With LAK with a full core hole on r2SCAN geometries, we obtain for an O atom (neighbours Zn at 1.95 Å (which has 4 O), Ga at 1.97 Å (4 O), Zn at 2.00 Å (4 O), Ga at 2.01 Å (4 O); 2.06 Å from the defect) at an O vacancy (charge +2; the missing O was bonded to 1 Ga and 2 Zn; nearest metals Ga at 1.8 Å, Zn at 2.1 Å, Zn at 2.2 Å, Ga at 3.2 Å and Zn at 3.5 Å) in amorphous Ga-Zn oxide (Ga:Zn = 1:1) (remark: such values missed their lab check; a learned potential made the glass) a shift of the onset of the O K-edge absorption (relative to the same atom without the defect) of 1.13 eV and a shift of the centroid of the O K-edge absorption (relative to the same atom without the defect) of -0.08 eV.

With r2SCAN, we obtain for an O atom (neighbours In at 2.06 Å (which has 6 O), In at 2.07 Å (6 O), In at 2.08 Å (6 O); 3.86 Å from the defect) at an O vacancy holding one H (charge -1; as H on metal; the missing O was bonded to 1 In and 3 Zn; nearest metals Zn at 1.9 Å, Zn at 2.1 Å, Zn at 2.1 Å, In at 2.2 Å and Zn at 3.1 Å) in amorphous In-Zn-O with In:Zn = 1:3 (remark: such values missed their lab check; a learned potential made the glass; it may ionize in a larger cell; metals trap two of the electrons, and in HSE06 such forms are almost never as stable as charge +1) a quadrupole coupling C_Q of ¹⁷O of 4.40 MHz and a field-gradient asymmetry η of 0.81.

With r2SCAN, we obtain for an O atom (bonded to 3 In; 3.71 Å from the defect) at interstitial H (charge -1; as H on metal; nearest metals Zn at 1.7 Å, In at 1.8 Å, Ga at 2.8 Å, In at 3.3 Å and In at 3.4 Å) in amorphous In-Ga-Zn oxide (In:Ga:Zn = 4:1:1) (remark: such values missed their lab check; a learned potential made the glass; usually not the lowest form at this charge) a quadrupole coupling C_Q of ¹⁷O of 4.49 MHz and a field-gradient asymmetry η of 0.33.

With PBE0-D3(BJ)//ωB97X-D3(BJ), we obtain for the gas-phase ion-pair formation e⁻ + Cr(CO)4(NMe3) → Cr(CO)3(NMe3)⁻ + CO⁺ + e⁻ (remark: not checked against measurements; the double hybrid and the other functionals disagree) a thermochemical threshold energy at 0 K of 14.93 eV.